Simulation summary

| Formula | Symmetry | System | Method | Result |
|---|---|---|---|---|
| Au3InSbBi | P21/m | - | LDA | density of states within about 0.4 eV of the Fermi energy 0.428 states/eV per atom |
| Ir1 Sn2 Zr6 | P$\bar{6}$2m | Ga incorporated on the Sn sublattice, site fraction 1/6 | PBEsol | density of states within about 0.4 eV of the Fermi energy 0.999 states/eV per atom |
| orthorhombic Pt$_{3}$Si | - | Au incorporated on the Pt sublattice (10-fold site), Au doping level: 4.17% | HSE12 | density of states within about 0.4 eV of the Fermi energy 0.206 states/eV per atom |
| Mn2 Rh3 Si1 | Cmmm | - | r2SCAN | density of states within about 0.4 eV of the Fermi energy 0.289 states/eV per atom; spin polarization ratio near the Fermi energy 51.91 %; maximum site-projected spin moment 3.983 μ_B |